DFT results

monoclinic CeRb2Br4Cl2 (C2/m); r²SCAN+rVV10; normalized first moment of the occupied Br 4p projected density of states about the VBM: -1.04 eV; number of electrons in occupied 3p states per Cl atom: 5.4; normalized first moment of the occupied Cl 3p projected density of states about the VBM: -1.57 eV
trigonal Cs3Sb2Br3Cl6 (P-3m1); r²SCAN+rVV10; normalized first moment of the occupied Br 4p projected density of states about the VBM: -2.48 eV; number of electrons in occupied 3p states per Cl atom: 5.5; normalized first moment of the occupied Cl 3p projected density of states about the VBM: -3.06 eV
Ca2PbHgCl8 (P2/m); r²SCAN+rVV10; normalized first moment of the occupied Cl 3p projected density of states about the VBM: -1.79 eV
orthorhombic TlCsHI3 (Cmcm); r²SCAN+rVV10; normalized first moment of the occupied H 1s projected density of states about the VBM: -5.37 eV; number of electrons in occupied 5p states per I atom: 5.4; normalized first moment of the occupied I 5p projected density of states about the VBM: -1.62 eV
cubic AgCeFr2I6 (Fm-3m); r²SCAN+U; normalized first moment of the occupied I 5p projected density of states about the VBM: -1.59 eV
rhombohedral Nb6LaRbCl18 (R3); r²SCAN+rVV10; normalized first moment of the occupied Nb 4d projected density of states about the VBM: -3.21 eV; number of electrons in occupied 3p states per Cl atom: 5.3; normalized first moment of the occupied Cl 3p projected density of states about the VBM: -4.36 eV
tetragonal Cs3SbCl7 (P4/mbm); r²SCAN+rVV10; normalized first moment of the occupied Cl 3p projected density of states about the VBM: -2.61 eV
monoclinic HfAgRbSeS2 (P21/m); r²SCAN+rVV10; normalized first moment of the occupied Se 4p projected density of states about the VBM: -2.33 eV; number of electrons in occupied 3p states per S atom: 4.8; normalized first moment of the occupied S 3p projected density of states about the VBM: -2.75 eV
rhombohedral PbK6Br8 (R-3); r²SCAN+rVV10; normalized first moment of the occupied Br 4p projected density of states about the VBM: -1.01 eV
orthorhombic Ag3Pr2CsTe5 (Cmcm); r²SCAN+rVV10; normalized first moment of the occupied Te 5s projected density of states about the VBM: -10.93 eV; number of electrons in occupied 5p states per Te atom: 4.7; normalized first moment of the occupied Te 5p projected density of states about the VBM: -2.30 eV
orthorhombic CuGdCaS3 (Cmcm); DFT-r2SCAN; normalized first moment of the occupied S 3p projected density of states about the VBM: -2.90 eV
CsTl3Br6 (P21/c); r²SCAN+rVV10; normalized first moment of the occupied Br 4p projected density of states about the VBM: -1.40 eV
tetragonal TaCu2AgS4 (I-42m); DFT-r2SCAN; normalized first moment of the occupied S 3p projected density of states about the VBM: -3.84 eV
orthorhombic Cs2TeS2 (Cmc21); r²SCAN+rVV10; normalized first moment of the occupied S 3p projected density of states about the VBM: -2.04 eV
Na3Ba2YbBiSb2 (Amm2); r²SCAN+rVV10; normalized first moment of the occupied Bi 6s projected density of states about the VBM: -10.78 eV; number of electrons in occupied 6p states per Bi atom: 4.6; normalized first moment of the occupied Bi 6p projected density of states about the VBM: -2.19 eV; number of electrons in occupied 5s states per Sb atom: 1.7; normalized first moment of the occupied Sb 5s projected density of states about the VBM: -9.02 eV; number of electrons in occupied 5p states per Sb atom: 4.6
monoclinic UK2I2Cl4 (C2/m); r²SCAN+U; normalized first moment of the occupied I 5p projected density of states about the VBM: -1.08 eV; number of electrons in occupied 3p states per Cl atom: 5.4; normalized first moment of the occupied Cl 3p projected density of states about the VBM: -2.73 eV
tetragonal SnCs2Br5Cl (I4mm); r²SCAN+rVV10; normalized first moment of the occupied Br 4p projected density of states about the VBM: -1.26 eV; number of electrons in occupied 3p states per Cl atom: 5.5; normalized first moment of the occupied Cl 3p projected density of states about the VBM: -1.79 eV
tetragonal Ga2BaSe4 (I422); r²SCAN+rVV10; normalized first moment of the occupied Se 4p projected density of states about the VBM: -1.69 eV
triclinic Fe2SrTlBr8 (P1); r²SCAN+U+rVV10; normalized first moment of the occupied Br 4p projected density of states about the VBM: -2.32 eV
tetragonal In2CuPS2 (I-4m2); DFT-r2SCAN; normalized first moment of the occupied P 3p projected density of states about the VBM: -3.40 eV; number of electrons in occupied 3p states per S atom: 4.7; normalized first moment of the occupied S 3p projected density of states about the VBM: -3.96 eV
orthorhombic Au4Tl2S3 (Pmmn); DFT-r2SCAN; normalized first moment of the occupied S 3p projected density of states about the VBM: -3.27 eV
hexagonal HoHTe (P-6m2); DFT-r2SCAN; normalized first moment of the occupied Te 5p projected density of states about the VBM: -2.48 eV
orthorhombic Sn2Na2RbBr7 (Imm2); r²SCAN+rVV10; normalized first moment of the occupied Br 4p projected density of states about the VBM: -3.25 eV
Cs3LiCe2Te6 (C2/m); r²SCAN+rVV10; normalized first moment of the occupied Te 5s projected density of states about the VBM: -9.61 eV; number of electrons in occupied 5p states per Te atom: 4.7; normalized first moment of the occupied Te 5p projected density of states about the VBM: -1.05 eV
triclinic RbSb2S4 (P-1); r²SCAN+rVV10; normalized first moment of the occupied S 3p projected density of states about the VBM: -2.71 eV
monoclinic C12H4Cl4S4 (P21/c); r²SCAN+rVV10; normalized first moment of the occupied Cl 3p projected density of states about the VBM: -3.51 eV
SbICl4 (P1); r²SCAN+rVV10; normalized first moment of the occupied Cl 3p projected density of states about the VBM: -2.54 eV
orthorhombic PaMnNaS4 (Imma); DFT-r2SCAN; normalized first moment of the occupied S 3p projected density of states about the VBM: -2.63 eV
triclinic Si2C3H6Cl4 (P-1); r²SCAN+rVV10; normalized first moment of the occupied Cl 3p projected density of states about the VBM: -2.29 eV
rhombohedral Sn2AgNaI6 (R3); r²SCAN+rVV10; normalized first moment of the occupied I 5p projected density of states about the VBM: -2.58 eV
monoclinic Ga5AgSe8 (C2); DFT-r2SCAN; normalized first moment of the occupied Se 4p projected density of states about the VBM: -2.90 eV
TlFe2PdBr8 (Cm); r²SCAN+U+rVV10; normalized first moment of the occupied Pd 4d projected density of states about the VBM: -2.72 eV; number of electrons in occupied 4p states per Br atom: 5.4; normalized first moment of the occupied Br 4p projected density of states about the VBM: -2.51 eV